1. diamond cubic Si in Fd-3m, interstitial As, charge 0, spin 1/2, about Cs symmetry, nucleus: Si with 4 Si at 2.36 to 2.39 Å, 3.04 Å from the atom with the most spin, mean of 2 alike: hybrid DFT (HSE06) (remark: the isotropic part lacks core polarization) A_iso(²⁹Si) -62.4 MHz, axial spin-dipolar term b of the ²⁹Si A-tensor (A∥ = a_iso + 2b) -1.32 MHz